DFT results

Formula & Space group & Theory & Remark & Highest Γ-point phonon frequency [cm-1] \\
\hline
N$_6$Ta$_3$Y & P2$_1$/m & r2SCAN & has imaginary modes; without LO-TO splitting & 808 \\